Calculated properties

DFT (r2SCAN) run on BaTi2O5 [C2] finished: highest electromechanical coupling k² in the thickness-shear mode = 2.3 %, maximum effective transverse piezoelectric coefficient e_31,f = 0.66 C/m2, maximum piezoelectric energy-harvesting figure of merit (FOM) = 1.7 GPa
DFT (r2SCAN) run on Au3P11 [Cm] finished: highest electromechanical coupling k² in the thickness-shear mode = 0.7 %, maximum effective transverse piezoelectric coefficient e_31,f = 0.20 C/m2, maximum piezoelectric energy-harvesting figure of merit (FOM) = 0.29 GPa
r2SCAN+rVV10 and r2SCAN run on Ag6TaVSe8 [P-4m2] finished: highest electromechanical coupling k² in the thickness-shear mode = 2.5 %, maximum effective transverse piezoelectric coefficient e_31,f = 0.14 C/m2, maximum piezoelectric energy-harvesting figure of merit (FOM) = 0.37 GPa
r2SCAN+rVV10 and r2SCAN run on BaGa4Se7 [Pc] finished: highest electromechanical coupling k² in the thickness-shear mode = 3.7 %, maximum effective transverse piezoelectric coefficient e_31,f = 0.45 C/m2, maximum piezoelectric energy-harvesting figure of merit (FOM) = 1.6 GPa
r2SCAN+U and PBEsol+U run on SrFeIrO6 [P312] finished: highest electromechanical coupling k² in the thickness-shear mode = 1.9 %, maximum effective transverse piezoelectric coefficient e_31,f = 0.60 C/m2, maximum piezoelectric energy-harvesting figure of merit (FOM) = 1.3 GPa
DFT (r2SCAN) run on BeZnGe2As4 [I-4] finished: highest electromechanical coupling k² in the thickness-shear mode = 0.3 %, maximum effective transverse piezoelectric coefficient e_31,f = 0.15 C/m2, maximum piezoelectric energy-harvesting figure of merit (FOM) = 0.2 GPa
DFT (r2SCAN) run on AgCuIn2S4 [I-4] finished: highest electromechanical coupling k² in the thickness-shear mode = 2.8 %, maximum effective transverse piezoelectric coefficient e_31,f = 0.32 C/m2, maximum piezoelectric energy-harvesting figure of merit (FOM) = 1.0 GPa
DFT (r2SCAN) run on β-NaGaO2 finished: highest electromechanical coupling k² in the thickness-shear mode = 22.6 %, maximum effective transverse piezoelectric coefficient e_31,f = 1.20 C/m2, maximum piezoelectric energy-harvesting figure of merit (FOM) = 20.8 GPa
DFT (r2SCAN) run on HfZrRh2Sb2 [R3m] finished: highest electromechanical coupling k² in the thickness-shear mode = 0.6 %, maximum effective transverse piezoelectric coefficient e_31,f = 0.31 C/m2, maximum piezoelectric energy-harvesting figure of merit (FOM) = 0.52 GPa
r2SCAN+rVV10 and r2SCAN run on Te2SO7 [Pmn21] finished: highest electromechanical coupling k² in the thickness-shear mode = 16.8 %, maximum effective transverse piezoelectric coefficient e_31,f = 1.31 C/m2, maximum piezoelectric energy-harvesting figure of merit (FOM) = 9.2 GPa
r2SCAN+U and HSE06 run on CoZrSbO6 [P42nm] finished: highest electromechanical coupling k² in the thickness-shear mode = 0.6 %, maximum effective transverse piezoelectric coefficient e_31,f = 0.53 C/m2, maximum piezoelectric energy-harvesting figure of merit (FOM) = 1.5 GPa
DFT (r2SCAN) run on CaHfV2O8 [I-4m2] finished: highest electromechanical coupling k² in the thickness-shear mode = 0.1 %, maximum effective transverse piezoelectric coefficient e_31,f = 0.22 C/m2, maximum piezoelectric energy-harvesting figure of merit (FOM) = 0.26 GPa
r2SCAN+U and HSE06 run on TaNbV2O6 [R3] finished: highest electromechanical coupling k² in the thickness-shear mode = 1.7 %, maximum effective transverse piezoelectric coefficient e_31,f = 0.55 C/m2, maximum piezoelectric energy-harvesting figure of merit (FOM) = 1.8 GPa
DFT (r2SCAN) run on Y2Ge2O7 [P43212] finished: highest electromechanical coupling k² in the thickness-shear mode = 0.0 %, maximum effective transverse piezoelectric coefficient e_31,f = 0.08 C/m2, maximum piezoelectric energy-harvesting figure of merit (FOM) = 0.1 GPa
DFT (r2SCAN) run on Mg2AsN3 [Cmc21] finished: highest electromechanical coupling k² in the thickness-shear mode = 17.2 %, maximum effective transverse piezoelectric coefficient e_31,f = 1.57 C/m2, maximum piezoelectric energy-harvesting figure of merit (FOM) = 22.1 GPa
DFT (r2SCAN) run on AlPO4 [P21] finished: highest electromechanical coupling k² in the thickness-shear mode = 2.4 %, maximum effective transverse piezoelectric coefficient e_31,f = 0.17 C/m2, maximum piezoelectric energy-harvesting figure of merit (FOM) = 0.82 GPa
DFT (r2SCAN) run on Zn2SnSiN4 [I-4] finished: highest electromechanical coupling k² in the thickness-shear mode = 2.7 %, maximum effective transverse piezoelectric coefficient e_31,f = 0.59 C/m2, maximum piezoelectric energy-harvesting figure of merit (FOM) = 3.8 GPa
DFT (r2SCAN) run on ordered In0.125Al0.875N [Cm] finished: highest electromechanical coupling k² in the thickness-shear mode = 6.2 %, maximum effective transverse piezoelectric coefficient e_31,f = 0.96 C/m2, maximum piezoelectric energy-harvesting figure of merit (FOM) = 10.4 GPa
DFT (r2SCAN) run on CaLaNS [R3m] finished: highest electromechanical coupling k² in the thickness-shear mode = 11.7 %, maximum effective transverse piezoelectric coefficient e_31,f = 1.34 C/m2, maximum piezoelectric energy-harvesting figure of merit (FOM) = 8.0 GPa
DFT (r2SCAN) run on BaMgTe2O7 [Ama2] finished: highest electromechanical coupling k² in the thickness-shear mode = 1.2 %, maximum effective transverse piezoelectric coefficient e_31,f = 0.47 C/m2, maximum piezoelectric energy-harvesting figure of merit (FOM) = 1.3 GPa
r2SCAN+U and HSE06 run on TiVO4 [Pmn21] finished: highest electromechanical coupling k² in the thickness-shear mode = 4.9 %, maximum effective transverse piezoelectric coefficient e_31,f = 0.88 C/m2, maximum piezoelectric energy-harvesting figure of merit (FOM) = 3.3 GPa
r2SCAN+U and HSE06 run on Ni2InSbO6 [R3] finished: highest electromechanical coupling k² in the thickness-shear mode = 1.8 %, maximum effective transverse piezoelectric coefficient e_31,f = 0.52 C/m2, maximum piezoelectric energy-harvesting figure of merit (FOM) = 3.0 GPa
PBEsol+U run on MgMnTi(PO4)3 [Cc] finished: highest electromechanical coupling k² in the thickness-shear mode = 0.6 %, maximum effective transverse piezoelectric coefficient e_31,f = 0.22 C/m2, maximum piezoelectric energy-harvesting figure of merit (FOM) = 0.5 GPa
r2SCAN+U and HSE06 run on BiMoO4 [Pnc2] finished: highest electromechanical coupling k² in the thickness-shear mode = 35.1 %, maximum effective transverse piezoelectric coefficient e_31,f = 2.54 C/m2, maximum piezoelectric energy-harvesting figure of merit (FOM) = 11.5 GPa
DFT (r2SCAN) run on SrGa2O4 [P21] finished: highest electromechanical coupling k² in the thickness-shear mode = 6.7 %, maximum effective transverse piezoelectric coefficient e_31,f = 0.66 C/m2, maximum piezoelectric energy-harvesting figure of merit (FOM) = 4.7 GPa
r2SCAN+U and HSE06 run on MnIn2TiO6 [R3] finished: highest electromechanical coupling k² in the thickness-shear mode = 8.2 %, maximum effective transverse piezoelectric coefficient e_31,f = 1.17 C/m2, maximum piezoelectric energy-harvesting figure of merit (FOM) = 8.5 GPa
r2SCAN and HSE06 run on Na3Eu(CO3)3 [Ama2] finished: highest electromechanical coupling k² in the thickness-shear mode = 2.1 %, maximum effective transverse piezoelectric coefficient e_31,f = 0.30 C/m2, maximum piezoelectric energy-harvesting figure of merit (FOM) = 1.5 GPa
r2SCAN+rVV10 and r2SCAN run on Al2Se2S [Imm2] finished: highest electromechanical coupling k² in the thickness-shear mode = 4.7 %, maximum effective transverse piezoelectric coefficient e_31,f = 0.24 C/m2, maximum piezoelectric energy-harvesting figure of merit (FOM) = 0.9 GPa
DFT (r2SCAN) run on ordered Ge0.5Si0.5S2 [I-4] finished: highest electromechanical coupling k² in the thickness-shear mode = 0.5 %, maximum effective transverse piezoelectric coefficient e_31,f = 0.15 C/m2, maximum piezoelectric energy-harvesting figure of merit (FOM) = 0.3 GPa
r2SCAN+rVV10 and r2SCAN run on TlSmP2Se6 [P21] finished: highest electromechanical coupling k² in the thickness-shear mode = 0.5 %, maximum effective transverse piezoelectric coefficient e_31,f = 0.11 C/m2, maximum piezoelectric energy-harvesting figure of merit (FOM) = 0.11 GPa
DFT (r2SCAN) run on CuIn5S8 [F-43m] finished: highest electromechanical coupling k² in the thickness-shear mode = 0.0 %, maximum effective transverse piezoelectric coefficient e_31,f = 0.04 C/m2, maximum piezoelectric energy-harvesting figure of merit (FOM) = 0.01 GPa